Simulation summary

α-Al2O3, Ca-on-Al substitution paired with an interstitial Cu atom, charge -1, spin 1/2, about C3 symmetry, nucleus: Cu with 6 O at 2.10 to 2.24 Å and 1 Al at 2.14 Å, part of the defect, 2.14 Å from the atom with the most spin
functional: r²SCAN on HSE06 geometries
remark: transition-metal guests' couplings missed their lab check; this charge is never the stable one; the orbital term is left out, and may be large
axial hyperfine parameter b of copper-63 (A∥ = a_iso + 2b): 82.4 MHz